bare Ir(111) surface, etch step HCl(g) → Cl (on 1 Ir) + H (on 1 Ir) (HCl breaking its H-Cl bond), cell area 1.02 nm²
functional: r2SCAN+rVV10
q_Bader(Cl, reacting atom) at the TS: -0.30 e
q_Bader(H, reacting atom) at the TS: 0.31 e

Cu(100) with 3.9 Cl/nm² on the terrace, etch step *CuCl + *Cl → CuCl2(g) (the Cu is an adatom, and takes Cl from the terrace), cell area 1.01 nm²
functional: r2SCAN+rVV10
q_Bader(Cl, reacting atom) at the TS: -0.57 e

Nb(110) with 4.9 Cl/nm² on the terrace, etch step *NbOCl2 + *Cl → NbOCl3(g) (the Nb is an adatom, and takes Cl from the terrace), cell area 1.23 nm²
functional: r2SCAN+rVV10
q_Bader(Cl, reacting atom) at the TS: -0.73 e

bare W(110), reaction WCl5 → WCl4* + Cl* at a full inhibitor layer of acetylacetone (enol) (bound by Hacac → C5H7O2* + ½ H2; 2.7 per nm²), less one molecule per cell,, 1.48 nm² cell
functional: r2SCAN+rVV10
q_Bader of the reacting Cl atom at the transition state: -0.62 e

4H-polytype SiC, (000-1) surface with bilayer steps, remaining dangling bonds terminated by H, reaction SiCl4(g) → SiCl3* + Cl* (dissociative adsorption) at two neighbouring atoms of a step's edge (bare Si and bare Si), surface supercell of 2.62 nm²
functional: r2SCAN+rVV10
remark: its electronic state is in doubt
Bader charge of reacting Cl (TS): -0.78 e

bare Mo(110) surface, reaction MoO2Cl2 → MoO2Cl* + Cl* at a full inhibitor layer of methanesulfonic acid (bound by MeSO3H → CH3SO3* + ½ H2; 5.9 per nm²), less one molecule per cell,, supercell area of 1.54 nm²
functional: r2SCAN+rVV10
remark: its electronic state is in doubt; the inhibitors move aside, over an unknown barrier; the reference layer relaxed to a lower form
q_Bader of the reacting Cl atom at the transition state: -0.60 e

monolayer MoS2, etch step ClF3(g) → ClF2 (near the surface, with no covalent bond to it) + F (on 1 S), where the ClF2 is held as an anion (ClF3 breaking its Cl-F bond), cell area 1.40 nm²
functional: r2SCAN+rVV10
q_Bader(Cl, reacting atom) at the TS: 0.83 e
q_Bader(F, reacting atom) at the TS: -0.40 e

Ru(0001) with 1.0 Cl per nm² on its terrace, etch step *RuO + *Cl → RuOCl(g) (the Ru is an adatom, and takes Cl from the terrace), 1.01 nm² cell
functional: r2SCAN+rVV10
q_Bader(Cl, reacting atom) at the TS: -0.52 e

bare Ag(111) surface, etch step HCl(g) → Cl (on 3 Ag) + H (on 3 Ag) (HCl breaking its H-Cl bond), cell area 1.15 nm²
functional: r2SCAN+rVV10
q_Bader(Cl, reacting atom) at the TS: -0.47 e
q_Bader(H, reacting atom) at the TS: 0.08 e